## Ru2Rh3CoAl6 (space group Fmmm)
GGA-PBEsol results
remark: doubtful
density of states within about 0.4 eV of the Fermi energy: 0.299 states/eV per atom

## Li3Hg2In3S8 (space group P-4)
HSE06 results
formation energy: -0.87 eV per atom

## Y2IrGe (space group P2_1/m)
PET-OMAD-S (machine-learned potential) results
remark: without LO-TO splitting
ω_max(Γ): 202 cm⁻¹

## LaAuAs(11-20) surface (space group P3m1), 4.4 Å thick film
HSE06 results
computed energy gap: 0.00 eV

## La6As2SbBi3 (space group P-1), bismuth-site tellurium (site 2 of 2), substitution level 1/9
GGA-PBEsol results
density of states within about 0.4 eV of the Fermi energy: 0.216 states/eV per atom

## Hf2ZrTiSe8, sheet
r²SCAN results
IP: 5.82 eV

## Mg3La3Au2In (space group P-62m), (10-10) surface, 19.6 Å film
MS-B86bl results
density of states within about 0.2 eV of the Fermi energy: 0.793 states/eV per atom

## stannite Cu2CdSiTe4, copper-site silver, substitution level 1/8
LAK results
remark: doubtful: it includes the strain energy of another functional's geometry
substitution energy: 0.10 eV

## ScIrGa2, (110)-oriented film, slab thickness of about 8 Å, surface indexed in the ordered cell
GGA-PBEsol results
lattice parameter a: 5.235 Å
cell parameter along the b axis: 6.548 Å
mean nearest-neighbour distance: 2.515 Å
vertical height h between the lowest and highest atoms: 6.377 Å

## Sb2Te3 (antimony telluride) (space group P-3m1)
optB88-vdW results
computed energy gap: 0.24 eV
experimental value: Sb2Te3 (phase not stated): band gap 0.3 eV (thermal gap, slowly crystallized samples; zero gap also reported)

## In3Ga5Se4S4 (space group Pm), free-standing 2D crystal, thickness of 2 layers
rVV10 results
cleavage energy E_cl: 0.32 J/m2

## AuCu2InSn4(11-20) surface (space group P-3m1), 10.8 Å thick film
LDA results
remark: doubtful: it includes the strain energy of another functional's geometry
surface energy γ: 0.87 J/m2

## Hf5In3 (space group Cmmm)
r²SCAN results
lattice parameter a: 8.718 Å
cell parameter along the b axis: 9.001 Å
c-axis length: 4.409 Å

## Au3In4Sb2(010) surface (space group Immm), 9.4 Å thick film
r²SCAN results
density of states within about 0.2 eV of the Fermi energy: 0.341 states/eV per atom

## Cs2LiIrBr6 (space group P-3m1), bromine-site tellurium, substitution level 1/18
HSE06 results
computed largest gap near E_F: 1.252 eV
computed electronic gap between occupied and empty levels: 1.185 eV
total spin magnetic moment of the cell: 1 μ_B
maximum spin magnetic moment on a single atom: 0.409 μ_B

## Pd2Se3 (space group Cmcm), sheet, 3 layers
GW (G₀W₀@r²SCAN) results
computed min. direct gap: 0.975 eV

## PdCuZnAl (space group P4mm), (110) surface, 10.7 Å film
r²SCAN+D3(BJ) results
density of states within about 0.2 eV of the Fermi energy: 0.329 states/eV per atom

## PtNi4(110) surface (space group I4/m), 4.0 Å thick film
GGA-PBEsol results
computed energy gap: 0.00 eV

## MgZn5STe2Se3 (space group Pm)
HSE06 results
mean separation ⟨d⟩ between selenium and its 4 closest neighbors: 2.506 Å
mean separation ⟨d⟩ between tellurium and its 4 closest neighbors: 2.619 Å

## SrSn2Se3(10-10) surface (space group P-3m1), 7.4 Å thick film
r²SCAN results
IP: 4.99 eV

## Rb2InBiI6 (space group Fm-3m)
r²SCAN-L results
harmonic mean of the directional hole effective masses: 0.059 mₑ

## LaPdGaN (space group P4/nmm), neutral lanthanum vacancy, 32-atom host supercell, chemical potentials taken from the elemental phases
r²SCAN results
formation enthalpy: 4.37 eV

## Y3PSb2 (space group I4/mmm)
PET-OMAD-S (machine-learned potential) results
remark: without LO-TO splitting
ω_max(Γ): 289 cm⁻¹

## alpha-ferrous sulfate, neutral oxygen vacancy (2-fold site), 36 atoms per supercell
HSE06 results
computed electronic gap between occupied and empty levels: 3.459 eV
total spin magnetic moment of the cell: 24 μ_B
maximum spin magnetic moment on a single atom: 3.597 μ_B